DFT results

Ca$_{3}$Cu$_{7}$MgZn (R3m, No. 160)
functional: MACE-MPA-0 (machine-learned potential)
shear modulus (Hill average): 23.98 GPa
Young's modulus (Hill average): 63.58 GPa
highest zone-centre vibration of the computed cell: 268.6 cm⁻¹
energy of mixing from Ca3Cu7Zn2 and Ca3Cu7Mg2 in the R-3m structure: -0.307 meV/atom
Poisson's ratio (Hill average): 0.326
longitudinal speed of sound in a polycrystal: 4.232 km/s

Sb$_{2}$Se$_{2}$Te (C2/m, No. 12)
functional: rev-vdW-DF2
shear modulus (Hill average): 23.29 GPa
Young's modulus (Hill average): 57.80 GPa
Poisson's ratio (Hill average): 0.241

Mg$_{4}$HfAg$_{5}$ (P4/mmm, No. 123)
functional: SevenNet-l3i5 (machine-learned potential)
shear modulus (Hill average): 18.07 GPa
Young's modulus (Hill average): 50.11 GPa
elastic constant C11: 86.02 GPa
elastic constant C12: 68.74 GPa
elastic constant C13: 67.88 GPa
elastic constant C33: 83.01 GPa

ordered BaIn$_{1.5}$Ga$_{0.5}$O$_{4}$ (R$\bar{3}$m, No. 166)
functional: DFT-r2SCAN
shear modulus (Hill average): 25.63 GPa
Young's modulus (Hill average): 71.94 GPa
Poisson's ratio (Hill average): 0.404
longitudinal speed of sound in a polycrystal: 5.012 km/s
transverse speed of sound in a polycrystal: 2.016 km/s
elastic Debye temperature: 273.4 K

MgSc2Mn (P4/mmm)
functional: MACE-MPA-0 (machine-learned potential)
shear modulus (Hill average): 25.40 GPa
Young's modulus (Hill average): 62.21 GPa
elastic constant C11: 72.37 GPa
elastic constant C12: 10.16 GPa
elastic constant C13: 32.38 GPa
elastic constant C33: 44.91 GPa

VSnS$_{4}$ (P2$_{1}$/c, No. 14)
functional: DFT-r2SCAN
remark: doubtful
shear modulus (Hill average): 40.76 GPa
Young's modulus (Hill average): 102.5 GPa
Poisson's ratio (Hill average): 0.258
longitudinal speed of sound in a polycrystal: 5.459 km/s
transverse speed of sound in a polycrystal: 3.118 km/s
elastic Debye temperature: 382.2 K

SrScCuTe$_{3}$ (Cmcm, No. 63)
functional: PET-OMAD-S (machine-learned potential)
shear modulus (Hill average): 17.46 GPa
Young's modulus (Hill average): 45.99 GPa
Poisson's ratio (Hill average): 0.317
longitudinal speed of sound in a polycrystal: 3.297 km/s
transverse speed of sound in a polycrystal: 1.706 km/s
elastic Debye temperature: 190.2 K

ordered Al$_{0.5}$Ga$_{1.5}$S$_{2}$Se (Cm, No. 8)
functional: PET-OMat-S (machine-learned potential)
shear modulus (Hill average): 18.55 GPa
Young's modulus (Hill average): 44.97 GPa
highest zone-centre vibration of the computed cell: 441.1 cm⁻¹
energy of mixing from Ga2S2Se and Al2S2Se in the I41md structure: 0.952 meV/atom
Poisson's ratio (Hill average): 0.212
longitudinal speed of sound in a polycrystal: 3.880 km/s

ZnTa2O6 (P42/mnm)
functional: DFT-PBEsol
shear modulus (Hill average): 84.75 GPa
Young's modulus (Hill average): 222.8 GPa
elastic constant C11: 251.5 GPa
elastic constant C12: 166.2 GPa

CaFe$_{2}$SiP (I4mm, No. 107)
functional: PET-OMat-S (machine-learned potential)
shear modulus (Hill average): 80.29 GPa
Young's modulus (Hill average): 189.7 GPa
elastic constant C11: 233.1 GPa
elastic constant C12: 55.45 GPa
elastic constant C13: 51.53 GPa
elastic constant C33: 137.5 GPa

Ni$_{2}$CuIn$_{2}$ (P3m1, No. 156)
functional: SevenNet-0 (machine-learned potential)
shear modulus (Hill average): 28.16 GPa
Young's modulus (Hill average): 78.12 GPa
elastic constant C11: 147.1 GPa
elastic constant C12: 105.0 GPa
elastic constant C13: 84.40 GPa
elastic constant C33: 199.9 GPa

Pd$_{8}$InSn$_{2}$ (Immm, No. 71)
functional: PET-OMat-S (machine-learned potential)
shear modulus (Hill average): 41.78 GPa
Young's modulus (Hill average): 113.3 GPa
Poisson's ratio (Hill average): 0.356
longitudinal speed of sound in a polycrystal: 4.218 km/s
transverse speed of sound in a polycrystal: 1.994 km/s
elastic Debye temperature: 258.3 K

MnRh$_{6}$Cd$_{4}$In (Amm2, No. 38)
functional: PET-OMat-S (machine-learned potential)
shear modulus (Hill average): 50.05 GPa
Young's modulus (Hill average): 133.8 GPa
highest zone-centre vibration of the computed cell: 216.2 cm⁻¹
energy of mixing from MnRh6In5 and MnRh6Cd5 in the Cmmm structure: -3.127 meV/atom
Poisson's ratio (Hill average): 0.337
longitudinal speed of sound in a polycrystal: 4.409 km/s

Pt5Ag6 (C2/m)
functional: PET-OMAD-S (machine-learned potential)
shear modulus (Hill average): 51.71 GPa
Young's modulus (Hill average): 140.7 GPa
Poisson's ratio (Hill average): 0.361
longitudinal speed of sound in a polycrystal: 3.912 km/s
transverse speed of sound in a polycrystal: 1.826 km/s
elastic Debye temperature: 244.0 K

ordered PbS$_{0.4}$Se$_{0.2}$Te$_{0.4}$ (C2/m, No. 12)
functional: DFT-PBEsol
shear modulus (Hill average): 28.49 GPa
Young's modulus (Hill average): 72.07 GPa
Poisson's ratio (Hill average): 0.265
longitudinal speed of sound in a polycrystal: 3.300 km/s
transverse speed of sound in a polycrystal: 1.867 km/s

CsRbBr2F2 (Cmcm)
functional: DFT (LDA)
shear modulus (Hill average): 10.57 GPa
Young's modulus (Hill average): 28.31 GPa
highest zone-centre vibration of the computed cell: 309.4 cm⁻¹
Poisson's ratio (Hill average): 0.339
longitudinal speed of sound in a polycrystal: 3.136 km/s
transverse speed of sound in a polycrystal: 1.550 km/s